formula	method	interface separation energy [J m⁻²]	shortest interfacial contact distance [angstrom]	ΔΦ (film relative to the substrate) [eV]
P-421c Pd4Se (100) with a P63/mmc Ru (10-10) overlayer	r²SCAN+rVV10	4.14	2.53	-0.0178